Calculated properties

## luzonite Ga3AlAs4 [P-43m], Ta on Ga's site, an ordered alloy
HSE results
distance between Ta and its nearest neighbor As in the +2 charge state: 2.49 Å
Ta displacement from the ideal lattice site, charge state +2: 0.02 Å
distance between Ta and its nearest neighbor As in the +1 charge state: 2.50 Å
Ta displacement from the ideal lattice site, charge state +1: 0.02 Å
distance between Ta and its nearest neighbor As in the 0 charge state: 2.52 Å
Ta displacement from the ideal lattice site, charge state 0: 0.01 Å